Computed values

Calculations on Mn3Pb (Pm-3m) with PBEsol (remark: not the ground state) yield a DOS near E_F (about ±0.2 eV) of 1.351 states/eV per atom, a Fermi velocity averaged over the Fermi surface of 1.511 10⁵ m/s, a spin polarisation of the electronic states near the Fermi level of -48.25 %, a polycrystalline shear modulus in the Voigt-Reuss-Hill approximation of 44.58 GPa, an aggregate Young's modulus Y (VRH) of 117.4 GPa and an elastic constant C11 of 123.3 GPa.
Calculations on MoFeIrGe (F4̄3m, No. 216) with OFR2 (remark: not the ground state) yield a DOS near E_F (about ±0.2 eV) of 0.816 states/eV per atom, a Fermi velocity averaged over the Fermi surface of 2.658 10⁵ m/s, a spin polarisation of the electronic states near the Fermi level of 35.50 % and a maximum site-projected spin moment of 2.510 Bohr magnetons.
Calculations on rock-salt GaN (Fm3̄m, No. 225) (+0.75% (110) biaxial strain) with r²SCAN+rVV10 yield a strain energy of 1.875 meV per atom and a mean in-plane stress σ_∥ (positive = tensile) of 4.253 GPa.
As measured, unstrained SnO2 (rutile, P42/mnm) has a band gap of 3.7 eV (0 K). Calculations on rutile SnO₂ (-2.25% (100) biaxial strain, out-of-plane dimension fixed) with HSE06 yield a calculated energy band gap of 3.50 eV.